Relaxed structures from a DFT study of Mg on Al's site next to O on N's site in AlN (P63mc)

They can include metastable forms, forms that only their symmetry keeps from distorting, and reference structures, such as a clean host or a free molecule. Many lattices were held, and may come from another functional. Learned potentials proposed many of the starting structures, and made any amorphous part.

A supercell with the defect (79 Al, 1 Mg, 79 N and 1 O atoms, charge +1, net moment 1 μB), relaxed in HSE06:
160
Lattice="-12.4285 0 0 6.2142 -5.3817 9.9579 -1.5536 13.4542 0" pbc="T T T"
Al -3.108 1.795 0.001
Al -7.758 4.497 0.004
Al -4.664 4.481 0.007
Al -1.56 4.494 0.003
Al -6.208 7.174 0.005
Al -3.118 7.163 0.007
Al -7.751 9.856 0
Al -4.661 9.863 -0.001
N -7.779 -0.905 1.871
N -4.67 -0.894 1.897
N -1.568 -0.894 1.9
N -9.315 1.808 1.9
N -6.22 1.79 1.897
N -3.112 1.795 1.901
N -0.01 1.806 1.901
N -10.875 4.488 1.898
N -7.763 4.492 1.906
N -4.664 4.484 1.91
N -1.558 4.491 1.904
N -9.319 7.176 1.899
N -6.212 7.176 1.908
N -3.114 7.168 1.911
N 0.001 7.181 1.897
N -10.872 9.877 1.871
N -7.766 9.866 1.9
N -4.664 9.866 1.904
N -1.562 9.853 1.902
N -10.878 -0.895 2.092
Al -7.771 0.903 2.487
Al -4.663 0.9 2.489
Al -1.56 0.902 2.488
Al -10.879 0.975 2.498
Al -9.317 3.605 2.49
Al -6.216 3.587 2.492
Al -3.108 3.589 2.491
Al -0.005 3.603 2.488
Al -10.874 6.28 2.487
Al -7.763 6.283 2.499
Al -4.666 6.275 2.503
Al -1.554 6.281 2.49
Al -9.312 8.962 2.488
Al -6.213 8.966 2.498
Al -3.118 8.959 2.492
Al -0.005 8.968 2.487
Al -10.82 11.628 2.525
Al -1.622 11.626 2.499
Al -7.761 11.657 2.488
Al -4.675 11.661 2.489
N -9.322 -1.794 4.4
N -6.221 -1.79 4.383
N -3.111 -1.791 4.387
N -0.003 -1.794 4.393
N -7.77 0.893 4.384
N -4.663 0.897 4.389
N -1.554 0.899 4.387
N 1.553 0.899 4.392
N -9.322 3.589 4.388
N -6.216 3.585 4.393
N -3.106 3.588 4.393
N 0.002 3.59 4.388
N -7.764 6.284 4.404
N -4.664 6.28 4.418
N -1.551 6.282 4.392
N 1.555 6.28 4.386
N -9.326 8.974 4.383
N -6.217 8.968 4.404
N -3.107 8.971 4.393
N 0.004 8.974 4.384
Al -7.761 -0.889 4.992
Al -4.664 -0.896 4.979
Al -1.564 -0.89 4.98
Al 1.548 -0.894 4.984
Al -9.314 1.799 4.981
Al -6.215 1.791 4.978
Al -3.109 1.791 4.976
Al -0.01 1.8 4.981
Al -7.769 4.484 4.978
Al -4.661 4.474 4.973
Al -1.551 4.485 4.975
Al 1.555 4.487 4.979
Al -9.324 7.178 4.979
Al -6.219 7.179 5.003
Al -3.1 7.178 4.973
Al 0.005 7.176 4.975
Al -7.773 9.87 4.98
Al -4.661 9.871 4.978
Al -1.552 9.859 4.981
Al 1.553 9.856 4.993
N -6.22 -3.583 6.875
N -3.1 -3.58 6.874
N 0.002 -3.588 6.879
N 3.107 -3.586 6.884
N -7.772 -0.896 6.882
N -4.662 -0.898 6.879
N -1.549 -0.896 6.876
N 1.553 -0.899 6.877
N -6.216 1.791 6.88
N -3.105 1.788 6.877
N 0.003 1.793 6.877
N 3.105 1.789 6.876
N -7.77 4.474 6.875
N -4.656 4.474 6.889
N -1.549 4.482 6.877
N 1.556 4.485 6.879
N -9.325 7.181 6.876
N -6.204 7.171 6.944
N -3.098 7.176 6.888
N 0.004 7.179 6.874
Al -4.633 6.262 7.386
Al -6.216 -1.789 7.474
Al -3.104 -1.785 7.469
Al 0 -1.792 7.47
Al 3.105 -1.792 7.476
Al -7.771 0.898 7.472
Al -4.66 0.896 7.467
Al -1.549 0.896 7.468
Al 1.553 0.894 7.472
Al -6.222 3.581 7.46
Al -3.091 3.574 7.458
Al 0.007 3.585 7.467
Al 3.102 3.581 7.47
Al -7.794 6.261 7.478
Al -1.535 6.273 7.457
Al 1.554 6.279 7.468
Al -6.213 9.005 7.479
Al -3.107 8.98 7.46
Al 0.002 8.97 7.47
Al 3.109 8.971 7.474
O -4.524 6.199 9.313
N -1.566 -4.497 9.365
N 1.549 -4.485 9.369
N 4.66 -4.484 9.374
N -4.649 -4.359 9.357
N -6.225 -1.769 9.37
N -3.092 -1.763 9.368
N -0.002 -1.797 9.37
N 3.104 -1.792 9.373
N -4.659 0.907 9.368
N -1.544 0.903 9.367
N 1.549 0.887 9.371
N 4.657 0.906 9.372
N -6.208 3.605 9.365
N -3.092 3.582 9.362
N 0.004 3.583 9.368
N 3.091 3.561 9.37
N -7.866 6.207 9.357
N -1.547 6.269 9.36
N 1.535 6.275 9.367
Mg -6.214 7.177 9.838
Al -6.219 -3.563 9.954
Al 0.001 -3.585 9.957
Al -3.104 -3.549 9.956
Al -4.661 -0.89 9.954
Al -6.216 1.792 9.955
Al -3.097 1.782 9.956
Al -4.637 4.416 9.95
Al 4.631 4.462 9.956
Al -3.041 7.19 9.951
Al 0.004 7.178 9.956
Al 3.088 7.169 9.953
